Computed values

crystal & symmetry & system & theory & remark & result \\
\hline
amorphous indium-gallium oxide (1:1 In:Ga) & - & O atom (bonded to 3 In and 1 Ga; 2.78 Å from the defect) at an O vacancy holding two H (charge 0; as two H on metals; the missing O was bonded to 2 In and 1 Ga; nearest metals Ga at 1.7 Å, In at 2.2 Å, In at 2.2 Å, In at 3.6 Å and Ga at 3.7 Å) & DFT-r2SCAN & such values missed their lab check; a learned potential made the glass & NQCC C_Q for ¹⁷O -2.58 MHz; asymmetry parameter η of the electric field gradient tensor 0.77 \\
4H-SiC & - & (H_i + Ge_Si) complex, k-type Si site, M = 0 μB (q = +1), M = 1 μB (q = 0), metastable structure at q = +1 & HISS & one charge is never the lowest (negative U) & configuration-coordinate difference ΔQ between the q = +1 and q = 0 equilibrium geometries 1.71 amu^½ Å; largest single-atom relaxation between charge states +1 and 0 1.22 Å \\
beta-Si3N4 & No. 176 & (C_N + B_Si) complex, on N bonded to 3 Si at 1.73 Å on average, magnetization 0 μB per cell at charge 0 and 1 μB per cell at charge -1 & HISS & - & configuration-coordinate difference ΔQ between the q = 0 and q = -1 equilibrium geometries 3.31 amu^½ Å; largest single-atom relaxation between charge states 0 and -1 0.55 Å \\
TiB2 & No. 191 & Ge impurity, element-rich limits at μi = μi(pure element) or where a vacancy formation energy reaches zero, other compounds neglected & RPBE on r2SCAN geometries & not checked against measurements; may not be converged with the cell's size; this route is in doubt & equilibrium Ea for interstitial diffusion from the ground-state site, Ti-rich 10.12 eV; equilibrium Ea for interstitial diffusion from the ground-state site, B-rich 9.20 eV \\
the gas-phase dissociation Co(C2Me2)(CO)2(NO) → Co(C2Me2)(CO)2 + NO & - & C2Me2: 2-butyne & B2GP-PLYP-D3(BJ)//ωB97X-D3(BJ) & not checked against measurements; spin-contaminated & BDE at 0 K 0.57 eV \\
low-density amorphous InGaZnO4 (4.75 g/cm³) & - & O atom (bonded to 1 In and 2 Ga; 3.70 Å from the defect) at an O vacancy (charge +2; the missing O was bonded to 2 In and 1 Ga; nearest metals Ga at 2.1 Å, In at 2.3 Å, In at 3.2 Å, In at 3.2 Å and Zn at 4.0 Å) & DFT-r2SCAN & not checked against measurements; a learned potential made the glass; includes a lasting rearrangement of the glass; without the cell's charged background, about 0.2 eV higher per unit of positive charge; with the core hole its sign may differ & initial-state O 1s core-level binding energy shift relative to the O average in the defect-free film 0.17 eV; ΔEB(O 1s, initial state) with respect to the same site in the defect-free cell -0.48 eV \\
Ta at the Σ3 (111)[1-10] symmetric tilt grain boundary in fcc Ir & - & one solute atom per 0.77 nm² & DFT-r2SCAN & only its sign was checked against measurements & Δ(2γ_int) per solute atom in the Rice-Wang model, solute at its most stable site on either fracture surface (negative = embrittling) -0.33 eV; ΔW_sep (solute at its lowest-energy fracture-surface site) -0.07 J/m^2 \\
dissociation of adsorbed CH3CH(CH3)OH into CH3CH(CH3)O* and H* on Rh(111) bearing 1.3 hexafluoroacetylacetonate per nm² & - & 1.57 nm² cell, hfac: hexafluoroacetylacetonate & rev-vdW-DF2 & the barrier may be too high, as the path starts above the reactants' lowest state & O-H bond length in the transition state (breaking bond) 1.56 Å; magnitude of the imaginary vibrational wavenumber at the saddle point, slab kept rigid 661 cm^-1; net adsorbate charge at the transition state from Bader analysis -0.13 e; zero-point vibrational energy correction to the forward reaction barrier -0.28 eV \\